DFT results

Ca3CoScO6 in R-3c, (01-11) surface, no spin by r²SCAN (remark: may be polar) → surface formation energy 1.69 J/m2
HfTaSe in P4/nmm by r²SCAN → volume 20.6 Å3/atom
Sr3MgZr4(AsO4)8 in Cm by GGA-PBEsol → bulk modulus B0 52 GPa
Ni2AlO4 in Fd-3m by r²SCAN (remark: the magnetic order is undecided) → maximum on-site magnetic moment 1.34 μB, magnetization 0.53 T, magnitude of the spin polarization at the Fermi level 100 %, E(lowest non-FM order) − E(FM) 3 meV per magnetic atom